{"compound": "N2H4* → 2 NH2* on (CH3)3CN-precovered Mo(110) (2.9 (CH3)3CN/nm²)", "system": "lateral cell area: 1.75 nm²", "method": "harmonic transition-state theory on r²SCAN+rVV10//rev-vdW-DF2", "remark": "the same calculation in rev-vdW-DF2 missed its lab check on clean surfaces' barriers", "log10 k_fwd (s⁻¹) at 200 °C": 9.9, "log10 k_fwd (s⁻¹) at 300 °C": 10.5, "log10 k_fwd (s⁻¹) at 400 °C": 10.9, "log10 of the reverse rate coefficient in s⁻¹ per surface site at 300 °C, for unit coverages of the reacting species": -16.4}
{"compound": "ring cleavage of surface-bound cyclo[CCCHCHCH] to give the open-chain species CCHCHCHC* on Rh(100)", "method": "harmonic transition-state theory on r²SCAN+rVV10//rev-vdW-DF2", "remark": "the same calculation in rev-vdW-DF2 missed its lab check on barriers", "log10 k_fwd (s⁻¹) at 200 °C": 4.0, "log10 k_fwd (s⁻¹) at 300 °C": 5.8, "log10 k_fwd (s⁻¹) at 400 °C": 7.1, "log10(k_rev/s⁻¹) at 300 °C": -3.0}
{"compound": "reaction Ir(MeCp)(chd)* → Ir(cyclo[C(CH2)CHCHCHCH])(chd)* + H* on Ir(211) precovered with 1.6 (MeCp) per nm²", "system": "1.82 nm² cell, chd: 1,3-cyclohexadiene", "method": "harmonic transition-state theory on r²SCAN+rVV10//rev-vdW-DF2", "remark": "the same calculation in rev-vdW-DF2 missed its lab check on clean surfaces' barriers; an adsorbate's ring lies on the surface, and has nearly left its metal; may be too fast, as any rise to the separated fragments isn't counted", "log10 k_fwd (s⁻¹) at 200 °C": 3.8, "log10 k_fwd (s⁻¹) at 300 °C": 5.6, "log10 k_fwd (s⁻¹) at 400 °C": 6.9}
{"compound": "reaction Zr(MeCp)(CH3)* → Zr(CH3)* + (MeCp)* on Al-terminated D023-ZrAl3(110)", "method": "harmonic transition-state theory on rev-vdW-DF2", "remark": "this method missed its lab check on barriers", "log10 k_fwd (s⁻¹) at 200 °C": -10.2, "log10 k_fwd (s⁻¹) at 300 °C": -5.8, "log10 k_fwd (s⁻¹) at 400 °C": -2.7, "log10 of the reverse rate coefficient in s⁻¹ per surface site at 300 °C, for unit coverages of the reacting species": 4.0}
{"compound": "reaction Ru(hfac)2(CO)2* → Ru(hfac)(CO)2* + hfac* on Ru(0001) precovered with 5.0 O per nm²", "system": "1.59 nm² cell, hfac: hexafluoroacetylacetonate", "method": "harmonic transition-state theory on optB88-vdW//rev-vdW-DF2", "remark": "the same calculation in rev-vdW-DF2 missed its lab check on clean surfaces' barriers; the barrier may be too high, as the path starts above the reactants' lowest state; DFT didn't follow the whole path; may be too fast, as any rise to the separated fragments isn't counted", "log10 k_fwd (s⁻¹) at 200 °C": 1.6, "log10 k_fwd (s⁻¹) at 300 °C": 3.7, "log10 k_fwd (s⁻¹) at 400 °C": 5.2}
{"compound": "reaction Al(CH3)(Cp)* → Al(Cp)* + CH3* on Al/Cu-terminated θ-CuAl2(101)", "method": "harmonic transition-state theory on optB88-vdW//rev-vdW-DF2", "remark": "the same calculation in rev-vdW-DF2 missed its lab check on barriers", "log10 k_fwd (s⁻¹) at 200 °C": 5.7, "log10 k_fwd (s⁻¹) at 300 °C": 6.8, "log10 k_fwd (s⁻¹) at 400 °C": 7.6, "log10 of the reverse rate coefficient in s⁻¹ per surface site at 300 °C, for unit coverages of the reacting species": 6.4}
{"compound": "CHCHCHCHCH* → CHCHCHCHC* + H* on Al/Ru-terminated RuAl(110)", "method": "harmonic transition-state theory on RPBE//rev-vdW-DF2", "log10 k_fwd (s⁻¹) at 200 °C": 13.0, "log10 k_fwd (s⁻¹) at 300 °C": 13.1, "log10 k_fwd (s⁻¹) at 400 °C": 13.1, "log10 of the reverse rate coefficient in s⁻¹ per surface site at 300 °C, for unit coverages of the reacting species": 4.9}
{"compound": "silicon loss from adsorbed SiCH2CHCH2 (SiCH2CHCH2* → CH2CHCH2* + Si*) on the Co/Si-terminated CoSi2(110) slab", "method": "harmonic transition-state theory on r²SCAN+rVV10//rev-vdW-DF2", "remark": "the same calculation in rev-vdW-DF2 missed its lab check on barriers", "log10 k_fwd (s⁻¹) at 200 °C": 1.9, "log10 k_fwd (s⁻¹) at 300 °C": 3.8, "log10 k_fwd (s⁻¹) at 400 °C": 5.1, "log10 of the reverse rate coefficient in s⁻¹ per surface site at 300 °C, for unit coverages of the reacting species": 5.2}
{"compound": "cyclo[CH(SiH)CHCHCHCH]* → cyclo[CH(Si)CHCHCHCH]* + H* on the Si/Ti-terminated C54-TiSi2(131) surface (axes a < b < c)", "method": "harmonic transition-state theory on optB88-vdW//rev-vdW-DF2", "remark": "the same calculation in rev-vdW-DF2 missed its lab check on barriers", "log10 k_fwd (s⁻¹) at 200 °C": 9.9, "log10 k_fwd (s⁻¹) at 300 °C": 10.5, "log10 k_fwd (s⁻¹) at 400 °C": 10.9, "log10 of the reverse rate coefficient in s⁻¹ per surface site at 300 °C, for unit coverages of the reacting species": 10.1}